Computed values

Compound  Space group  Functional  Formation energy per atom [eV atom⁻¹]
FeRuRh8Ni2  Cm  DFT (PBEsol)  0.0